DFT results

r2SCAN gives Sn4PbZnSe6 in C2/m an E_onset (α = 10 μm⁻¹) of 1.288 eV, a R(589 nm) of 53.14 %, a refractive index at 589 nm of 5.094, an optical constant k at λ = 589 nm of 2.520, a refractive index at 193 nm of 0.956 and an optical constant k at λ = 193 nm of 1.571.
r2SCAN predicts that Ag2 F4 O2 Ru1 in C2/m, #12 has an E_onset (α = 10 μm⁻¹) of 1.124 eV, a R(589 nm) of 45.90 %, a refractive index at 589 nm of 2.023, an optical constant k at λ = 589 nm of 2.412, a refractive index at 193 nm of 1.820 and an optical constant k at λ = 193 nm of 0.775.
r2SCAN gives Hg3 Mg2 S5 in I-4m2, #119 an E_onset (α = 10 μm⁻¹) of 2.498 eV, a R(589 nm) of 21.16 %, a refractive index at 589 nm of 2.663, an optical constant k at λ = 589 nm of 0.306, a refractive index at 193 nm of 2.639 and an optical constant k at λ = 193 nm of 1.104.
WC predicts that orthorhombic SiS2 in Ibam has an E_onset (α = 10 μm⁻¹) of 4.166 eV, a R(589 nm) of 14.82 %, a refractive index at 589 nm of 2.252, an optical constant k at λ = 589 nm of 0.000, a refractive index at 193 nm of 2.979 and an optical constant k at λ = 193 nm of 1.138.
EV93 predicts that Al4 Ba1 Ca1 O8 in Pm, #6 has an E_onset (α = 10 μm⁻¹) of 5.785 eV, a R(589 nm) of 8.808 %, a refractive index at 589 nm of 1.844, an optical constant k at λ = 589 nm of 0.000, a refractive index at 193 nm of 2.230 and an optical constant k at λ = 193 nm of 0.266.
HSE06+D3 predicts that face-centered cubic Rn has an E_onset (α = 10 μm⁻¹) of 6.697 eV, a R(589 nm) of 4.304 %, a refractive index at 589 nm of 1.524, an optical constant k at λ = 589 nm of 0.000, a refractive index at 193 nm of 1.859 and an optical constant k at λ = 193 nm of 0.114.
r2SCAN predicts that Si in P43212 has an E_onset (α = 10 μm⁻¹) of 2.076 eV, a R(589 nm) of 53.03 %, a refractive index at 589 nm of 6.308, an optical constant k at λ = 589 nm of 0.555, a refractive index at 193 nm of 0.923 and an optical constant k at λ = 193 nm of 2.784. In experiments on Si (Fd-3m), the refractive index is 3.5 (mid-infrared).
LDA gives SbOI in P4/nmm an E_onset (α = 10 μm⁻¹) of 2.233 eV, a R(589 nm) of 36.13 %, a refractive index at 589 nm of 4.002, an optical constant k at λ = 589 nm of 0.211, a refractive index at 193 nm of 1.069 and an optical constant k at λ = 193 nm of 1.567.
r2SCAN+D3(BJ) gives montroydite (HgO) in Pnma (-1.6% uniaxial strain along [010]) an E_onset (α = 10 μm⁻¹) of 2.817 eV, a R(589 nm) of 21.49 %, a refractive index at 589 nm of 2.703, an optical constant k at λ = 589 nm of 0.247, a refractive index at 193 nm of 1.836 and an optical constant k at λ = 193 nm of 1.108. When unstrained HgO (yellow, Pnma) is measured, the refractive index is 2.37.
SCAN predicts that O6 Te1 W1 in R-3, #148 has an E_onset (α = 10 μm⁻¹) of 3.181 eV, a R(589 nm) of 19.45 %, a refractive index at 589 nm of 2.578, an optical constant k at λ = 589 nm of 0.000, a refractive index at 193 nm of 1.257 and an optical constant k at λ = 193 nm of 1.228.
PBEsol gives BiF3 in P63/mmc (at 10 GPa) an E_onset (α = 10 μm⁻¹) of 5.499 eV, a R(589 nm) of 12.14 %, a refractive index at 589 nm of 2.070, an optical constant k at λ = 589 nm of 0.000 and an optical constant k at λ = 193 nm of 1.342. Experimentally, BiF3 (phase not stated) at ambient pressure has a refractive index of 1.74 (at 589 nm).
HSE06 gives Hf2 La2 O5 Se2 in I4/mmm, #139 an E_onset (α = 10 μm⁻¹) of 4.322 eV, a R(589 nm) of 16.11 %, a refractive index at 589 nm of 2.341, an optical constant k at λ = 589 nm of 0.000, a refractive index at 193 nm of 2.840 and an optical constant k at λ = 193 nm of 1.197.
HSE06 gives AuGaS2 in I-42d an E_onset (α = 10 μm⁻¹) of 2.994 eV, a R(589 nm) of 22.19 % and a refractive index at 193 nm of 2.411.
r2SCAN gives As3 Ga7 P2 Sb2 in Cm, #8 (at 0.5 GPa) an E_onset (α = 10 μm⁻¹) of 2.103 eV, a R(589 nm) of 38.72 %, a refractive index at 589 nm of 4.239, an optical constant k at λ = 589 nm of 0.470, a refractive index at 193 nm of 1.212 and an optical constant k at λ = 193 nm of 2.665.
SCAN0 predicts that Ge1 Hg2 Te4 in I-42m, #121 has an E_onset (α = 10 μm⁻¹) of 2.330 eV, a R(589 nm) of 32.46 %, a refractive index at 589 nm of 3.635, an optical constant k at λ = 589 nm of 0.213, a refractive index at 193 nm of 1.714 and an optical constant k at λ = 193 nm of 1.927.
sX-LDA predicts that cubic lead titanate in Pm-3m, #221 has an E_onset (α = 10 μm⁻¹) of 4.093 eV, a R(589 nm) of 19.36 %, a refractive index at 589 nm of 2.571, an optical constant k at λ = 589 nm of 0.000, a refractive index at 193 nm of 2.497 and an optical constant k at λ = 193 nm of 1.590. Measurements on PbTiO3 (P4mm) find a refractive index of 2.668 (ceramic, at 633 nm).